1. 3C-silicon carbide (space group F-43m), Cr substitutional on C (Cr_C), charge +1, 3 unpaired electrons, Cr relaxed off the site, like an interstitial beside a vacancy, no free-carrier scattering: r2SCAN + T-matrix and Boltzmann transport (remark: this method missed its lab check on dopants that give free carriers; the defect's scattering is probably a little low; leaves out scattering by the defect's spin or reorientation; may not be converged in the phonon mesh) lattice thermal conductivity κL (300 K, 1e17 defects/cm³) 502 W/(m·K), phonon heat conductivity for 1 × 10¹⁸ defects per cubic centimetre at 300 K 479 W/(m·K), 300 K lattice thermal conductivity at a defect density of 1E19 cm-3 364 W/(m·K), κL at 300 K with 1 × 10²⁰ defects/cm³ 184 W/(m·K)